Calculated properties

| Crystal | Space group | Case | Method | Remark | Result |
|---|---|---|---|---|---|
| CaY<sub>2</sub>Co | No. 62 | - | DFT (r2SCAN) | - | net spin moment 0.00 μB/atom |
| Ac<sub>5</sub>Si<sub>4</sub> | No. 191 | - | DFT (r2SCAN) | the magnetic order is undecided | net spin moment 0.06 μB/atom |
| RbNa2Tl4I7 | I4/mmm | interstitial H | the study of a defect (r2SCAN, against HSE06's band edges) | - | defect formation energy at mid-gap under the most favorable growth conditions 1.99 eV; formation energy of H_i⁺ at the VBM 0.80 eV |
| Sc4Pt7As6 | Im-3m | - | DFT (r2SCAN) | - | ΔE<sub>f</sub> -0.80 eV/atom |
| NiCr<sub>2</sub>O<sub>7</sub> | No. 148 | - | r2SCAN+U | - | ρ 3.16 g/cc; ΔE vs. competing phases 24 meV/atom |
| Sr5GaO2 | Cmmm | - | DFT (r2SCAN) | - | bulk elastic modulus 41 GPa |
| BaSrAlTaO<sub>6</sub> | No. 216 | - | HSEsol | - | net spin moment 0.00 μB/atom |
| Os<sub>3</sub>As<sub>2</sub>S<sub>4</sub> | No. 14 | - | DFT (r2SCAN) | - | bulk elastic modulus 173 GPa |
| SrAgAuSnS<sub>4</sub> | No. 82 | - | r2SCAN+rVV10 | - | volume per atom 23.2 Å^3/atom |
| Tl2ThTe3 | P21/m | (20-1) surface | r2SCAN+rVV10 | - | γ<sub>surf</sub> 0.26 J m⁻² |
| BaAl<sub>4</sub> (100) | No. 139 | - | DFT (r2SCAN) | - | work function 3.42 eV |
| Zn<sub>3</sub>MoN<sub>4</sub> | No. 61 | - | DFT (r2SCAN) | - | ΔE<sub>f</sub> -0.33 eV/atom |
| Ru5ZnAl7 | P4/nmm | - | DFT (r2SCAN) | - | elastic shear modulus 111 GPa; modulus of elasticity 277 GPa |
| Bi2MgO4 | P42/mbc | - | hybrid DFT (HSE06) | - | theoretical lowest direct bandgap 3.49 eV; ρ 7.39 g/cc; ΔE vs. competing phases 7 meV/atom |
| Be<sub>4</sub>ThN<sub>4</sub> | No. 65 | - | r2SCAN, harmonic | - | lowest optical phonon frequency ω<sub>opt</sub>(Γ) in r2SCAN (< 0 if imaginary) 53 cm⁻¹; r2SCAN maximum zone-center phonon frequency without the nonanalytic correction 1014 cm⁻¹; minimum r2SCAN phonon frequency at cell-doubling zone-boundary points (negative if imaginary) 13 cm⁻¹; frequency of the leading phonon instability in r²SCAN (negative, 0 if no mode is unstable) 0 cm⁻¹; highest phonon frequency calculated with r2SCAN 1029 cm⁻¹; ⟨ω<sub>ph</sub>⟩ (r2SCAN) 562 cm⁻¹ |
| HfZrIr<sub>2</sub> (010) | No. 63 | - | DFT (r2SCAN) | - | γ<sub>surf</sub> 1.82 J m⁻² |
| Hf<sub>4</sub>C<sub>3</sub>O<sub>2</sub> (0001) | No. 164 | - | DFT (r2SCAN) | - | work function 5.22 eV |
| Rb3As2Br9 | P-3m1 | - | r2SCAN+rVV10 | - | ΔE<sub>f</sub> -1.18 eV/atom |
| Hf2TiAl | I4/mmm | - | DFT (r2SCAN) | - | theoretical band gap 0.00 eV |
| YMgPd<sub>2</sub> | No. 225 | - | DFT (r2SCAN) | - | volume per atom 18.9 Å^3/atom |
| Zn<sub>8</sub>(NH<sub>2</sub>)<sub>3</sub>(OH)<sub>2</sub>F<sub>11</sub> | No. 1 | - | hybrid DFT (HSE06) | - | net spin moment 0.00 μB/atom |
| KSrHfTaN4 | P2/m | - | DFT (r2SCAN) | - | net spin moment 0.00 μB/atom |
| Sm<sub>2</sub>GeSb (111) | No. 63 | - | DFT (r2SCAN) | - | γ<sub>surf</sub> 0.69 J m⁻² |
| Hf2N2Te | Immm | - | DFT (r2SCAN) | - | ρ 8.92 g/cc; ΔE vs. competing phases -31 meV/atom; cohesive energy (E<sub>coh</sub>) 6.59 eV/atom |
| InVTe2O8 | P21/c | (100) surface | r2SCAN+rVV10 | - | γ<sub>surf</sub> 0.29 J m⁻² |
| Y<sub>7</sub>As<sub>3</sub>Se<sub>6</sub> | No. 148 | - | DFT (r2SCAN) | - | elastic shear modulus 37 GPa; modulus of elasticity 90 GPa |
| Li6Sn8SbBr24 | C2/c | - | HSEsol | the magnetic order is undecided | net spin moment 0.00 μB/atom |
| Cs<sub>2</sub>RbCuWSeS<sub>4</sub> | No. 11 | face: (2 0 1) | r2SCAN+rVV10 | - | proportion of the equilibrium particle surface occupied by the dominant facet type 22 %; flatness of the equilibrium crystal shape 1.2; Wulff shape sphericity Ψ 0.91; formation energy at a particle size of 5 nm -0.989 eV/atom; area fraction of {201} facets in the Wulff shape 0.0 % |
| Mg2Ga2Te2S3 | P-3m1 | - | r2SCAN+rVV10 | - | bulk elastic modulus 37 GPa |
| Bi<sub>2</sub>GeTeO<sub>8</sub> | No. 2 | Cl interstitial (Cl<sub>i</sub>) | the study of a defect (r2SCAN, against HSE06's band edges) | - | defect formation energy at mid-gap under the most favorable growth conditions 5.53 eV; mid-gap formation enthalpy ΔH<sub>f</sub> of the Cl interstitial (Δμ_Cl = 0 relative to the element) 4.33 eV |
| BaTi2O5 | C2 | - | DFT (r2SCAN) | - | ΔE<sub>f</sub> -3.39 eV/atom |
| Ti4NbOs | C2/m | (110) surface | DFT (r2SCAN) | - | γ<sub>surf</sub> 2.20 J m⁻² |